Formula & Space group & Case & Method & Remark & Result \\
\hline
monoclinic Hf$_2$NbTe$_6$ (hafnium niobium telluride) & #12 & - & r2SCAN+D3(BJ) & - & volume 29.9 Å³/atom \\
orthorhombic AgCuS (silver copper sulfide) & #63 & biaxially strained by -1% in the (001) plane & PBEsol+D3 & doubtful: it relaxed to a cell whose proportions differ from the given one's by over 8% & energy relative to the unstrained cell 1.883 meV/atom; mean in-plane stress, positive in tension -1.856 GPa \\
MoWIr4In2 & P4/mmm, No. 123 & - & TM & doubtful: it includes the strain energy of another functional's geometry & formation energy -0.24 eV/atom \\
tetragonal intermetallic CoPd$_2$Zn & #99 & - & r2SCAN & - & density of states within about 0.2 eV of the Fermi level 0.511 states/eV per atom; mean Fermi velocity 4.460 10⁵ m/s; spin polarisation near the Fermi level -27.36 %; largest spin moment on one atom 1.944 μB; orbital moment of the most magnetic element 0.094 μB \\
In3VO7 & R3m & - & PBEsol & - & calculated band gap 2.53 eV \\
orthorhombic intermetallic Mo$_4$Cu$_3$ & #69 & - & PBEsol & - & lowest optical phonon at the zone centre (negative if imaginary) 57.55 cm⁻¹ \\
Ag3CrH6 & C2/m & - & HSE06 & - & magnetic moment 0.30 μB/atom \\
C8H6Te2 & P21/c & at 2 GPa & rVV10 & doubtful & hole mass (harmonic mean over directions) 0.720 m_e \\